{"compound": "reduced-density amorphous InGaZnO₄ (ρ = 4.75 g cm⁻³)", "system": "O atom (bonded to 1 In and 2 Zn at 1.83 to 2.03 Å), defect-free quenched configuration #2", "method": "HSE06 on r2SCAN geometries", "remark": "such values missed their lab check; a learned potential made the glass", "C_Q(¹⁷O) [MHz]": 5.52}
{"compound": "amorphous In-Ga-Zn-O (In:Ga:Zn = 3:1:2)", "system": "O atom (bonded to 1 In and 3 Zn; 3.10 Å from the defect) at an O vacancy (charge +2; the missing O was bonded to 1 In, 1 Ga and 2 Zn; nearest metals Ga at 1.9 Å, In at 2.4 Å, Zn at 2.4 Å, Zn at 2.9 Å and Zn at 3.0 Å)", "method": "DFT (r2SCAN)", "remark": "such values missed their lab check; a learned potential made the glass; includes a lasting rearrangement of the glass", "C_Q(¹⁷O) [MHz]": -3.47, "η_Q": 0.83}